We ran r²SCAN+rVV10 on the Pt(001)/P4mm-BaTiO₃(001)/Pt(001) junction in short circuit (17-cation-plane film, TiO₂-ended, fcc Pt epitaxially strained to the film, abrupt interfaces, one polar domain, outermost cation layer at the top interface 100 % Hf, positive bound charge at the top interface, planes numbered from the negatively charged bottom interface) (remark: not checked against measurements) and found that its DOS at the Fermi level in cation layer 7 is 2e-05 per eV per cation, its DOS at the Fermi level in cation layer 8 is 2.2e-07 per eV per cation, its DOS at the Fermi level in cation layer 9 is 3.2e-06 per eV per cation, its DOS at the Fermi level in cation layer 10 is 6.9e-08 per eV per cation, its DOS at the Fermi level in cation layer 11 is 2.8e-05 per eV per cation and its DOS at the Fermi level in cation layer 12 is 2.4e-06 per eV per cation.
We ran r²SCAN+rVV10 on a shorted FeCAP made of (001)-oriented Pca21 Hf₀.₅Zr₀.₅O₂ and W(110) electrodes (8 cation planes thick, ordered alloy, bcc W strained to fit the film, single domain, polarization counted from cubic fluorite, with Sn in place of all the outermost cations at its top interface, polarized toward the top interface, planes counted from the interface that the polarization points away from) (remark: not checked against measurements; an interface reacted) and found that its DOS at the Fermi level in cation layer 7 is 0.017 per eV per cation and its DOS at the Fermi level in cation layer 8 is 0.14 per eV per cation.